Calculated properties

With r2SCAN+rVV10, we obtain for a freestanding (110)-oriented rutile TiO2 (P42/mnm) film 6 cation layers thick (2×1 cell, bare, doped with 1 La for Ti and 1 interstitial H per 38 Å² cell, dopants in the second cation layer) (remark: this method missed its lab check) a segregation energy from the film's middle (negative if favorable) of -0.816 eV per La.

With DFT-HSE06, we obtain for a Si vacancy near the SiO2/4H-SiC(1-100) interface (1.9 Å into the 4H-SiC from interface 1, at a site bonded to 4 C) (remark: one site in one model) a net spin moment (charge state -3) of 1 μB, a shortest distance across the vacancy, C-C (charge state -3) of 3.25 Å and a largest Hirshfeld spin of one atom, on C (charge state -3) of 0.56 μB.

Calculations on W on the Hf site (W_{Hf}) in ordered Hf0.5Zr0.5O2 in #7 (polar orthorhombic phase, Hf and Zr in alternate (001) planes, charge +1, spin 1/2, about C1 symmetry, nucleus: Zr with 7 O at 2.03 to 2.28 Å, 3.49 Å from the atom with the most spin) with DFT-HSE06 (remark: hardly checked against measurements for such a metal; the isotropic part lacks core polarization) yield an axial ⁹¹Zr hyperfine coupling b (A∥ = a + 2b) of -0.37 MHz.

Calculations on the aqueous cleavage of the Si-N bond of SiF2-NH in the ring SiF2NH(SiH2NH) (a cluster model of silicon nitride) by F⁻ (3 further explicit waters, etchant at 1 mol/L, associative path) with ωB97M-V/C-PCM//B3LYP-D4 (remark: this method missed its lab check; the change with temperature is unreliable; ωB97M-V's Si-N barriers are far below those from measured etch rates) yield a log10 of the Eyring rate per bond in s⁻¹ (80 °C, 1 mol/L of etchant) of 6.4.

With r2SCAN on r2SCAN+rVV10 geometries, we obtain for the reaction C=C + NH3 → C(NH2)-CH of one molecule with one C=C bond in amorphous C96H54 (a-C:H, [H] = 36 at.%) (at one 1.32 Å bond picked as typical, with the attacked C bonded to 3 C, and the double bond's other C to 3 C at angles of 116° and 126° to the bond) (remark: the same calculation in r2SCAN+rVV10 missed its lab check on reaction energies; the glass is a bond-switching model) a reaction energy (from the free gas and the empty glass, negative if favourable) of 1.56 eV.

Calculations on a Zn atom (neighbours O at 1.92, 1.95 and 1.98 Å; H at 1.76 Å; nearest metal Zn at 2.73 Å; 1.76 Å from the defect) at an O vacancy holding one H (charge +1; as H on metal; the missing O was bonded to 4 Zn; nearest metals Zn at 1.9 Å, Zn at 2.0 Å, Zn at 2.0 Å, Zn at 2.6 Å and In at 3.0 Å) in amorphous In-Zn-O with In:Zn = 1:5 with DFT-r2SCAN (remark: such values missed their lab check; a learned potential made the glass) yield a quadrupole coupling C_Q of ⁶⁷Zn of 18.7 MHz and a field-gradient asymmetry η of 0.22.

Calculations on a C atom (bonded to 3 H and C; 2.9 Å above the adsorbate-free surface's top heavy atom; one of 2 alike) of intact adsorbed AlEt3 on bare, unpassivated (110) GaAs (coverage 0.74 per nm²) with r2SCAN ΔSCF on r2SCAN+rVV10 geometries (remark: its lab check passed, but had no case like this; partly dissociated, with a bond stretched by over 18%) yield a core-level C 1s binding energy (from the vacuum level of the adsorbate-free surface, calibrated to one measured line) of 289.55 eV.

Calculations on an O atom (bonded to 3 In at 2.04 to 2.12 Å) (the higher in coupling of 2 such) in amorphous In-Zn-O with In:Zn = 2:1 (defect-free, quenched sample 3) with DFT-r2SCAN (remark: such values missed their lab check; a learned potential made the glass) yield a quadrupole coupling C_Q of ¹⁷O of 3.99 MHz and a field-gradient asymmetry η of 0.25.

Calculations on Si diffusion along the Σ7 (321)[-111] symmetric tilt grain boundary in fcc Al with RPBE (remark: the same calculation in r2SCAN missed its lab check) yield a migration barrier of the pair of substitutional Si and a vacancy on Al sites (along [-111]) of 0.50 eV, a migration barrier of the pair of substitutional Si and a vacancy on Al sites (along [1-45]) of 0.50 eV, a migration barrier of the Si interstitial or interstitialcy (along [-111]) of 0.79 eV and a migration barrier of the Si interstitial or interstitialcy (along [1-45]) of 0.79 eV.

With r2SCAN+rVV10//rev-vdW-DF2, we obtain for Al(hfac)Cl2 adsorbed on Al/Cu-terminated θ-CuAl2(101) (hfac: hexafluoroacetylacetonate) (remark: the same calculation in rev-vdW-DF2 missed its lab check on binding energies; the surface itself rearranges) a harmonic free energy of adsorption at 10 Pa (200 °C) of -0.30 eV, a harmonic free energy of adsorption at 10 Pa (300 °C) of 0.00 eV and a harmonic free energy of adsorption at 10 Pa (400 °C) of 0.29 eV.

With r2SCAN+rVV10, we obtain for an N atom (in C4H12N2Ti; bonded to 2 C and Ti) of the adsorbed product of the step Ti(NMe2)3* → Ti(NMe2)2* + NMe2* (earlier: Ti(NMe2)4 dissociates at its bond to NMe2) on clean (111) surface of iridium (coverage 0.98 per nm²) (remark: the product may have lower forms) a shortest bond length N-C of 1.44 Å, a longest bond length N-C of 1.45 Å, a bond length N-Ti of 1.93 Å and a height above the adsorbate-free surface's top heavy atom of 3.6 Å.

Calculations on intermetallic NbAl3(101) surface in #139 (D022 structure, 17.5 Å slab, relaxed in the 1×1 cell, cut between atomic planes 0.87 Å apart, with Al outermost on both sides) with DFT-r2SCAN (remark: r2SCAN probably overstates the clean faces' magnetism) yield a work function (the lower of its 2 distinct values) of 3.78 eV and a work function (the higher of its 2 distinct values) of 4.36 eV.

With r2SCAN+rVV10, we obtain for a freestanding nanosheet of polar Pmn2_1-phase HfO2 with (101) faces and 6 cation layers (indexed on a 3.4 × 5.1 × 3.8 Å cell, with 2 H2O taken up on each face per 26 Å² cell, faces named by its polarization as cut) (remark: this method missed its lab check; the film left that phase as it relaxed, and what it became depends on the search; rough, as the bare film leaves this phase) an energy change from the bare film (per H2O taken up, negative if favorable) of -1.547 eV.

With ωB97M-V/SMD//B3LYP-D4, we obtain for the third transition state in the aqueous cleavage of the Si-P bond of SiH2(OH)-PH2 (a cluster model of phosphorus-doped silicon) by water (helped by NH3) (3 further explicit waters, etchant at 1 mol/L, associative path; at this point: H transfer) an intrinsic atomic orbital charge on the central Si of 1.35 e and an intrinsic atomic orbital charge on the leaving P of -0.42 e.

Calculations on [Mn(C5H7O2)(OH)(H2O)2] (solvent: water) (distorted trigonal bipyramidal, sextet, ligand bound by 2 carbonyl O; ligand, in any protonation state: acetylacetonate) with B3LYP-D4/C-PCM with no outer waters yield a highest harmonic wavenumber of 3834 cm-1.

Calculations on vacancy-mediated Pd diffusion in intermetallic AuAl2 in #225 (on Al's site, paired with a vacancy of Al) with DFT-r2SCAN (remark: not checked against measurements; activation energies built on it missed their lab check) yield a migration barrier (in all three dimensions) of 1.25 eV and a top of the highest hop in which the guest moves (above the lowest guest-vacancy pair) of 1.25 eV.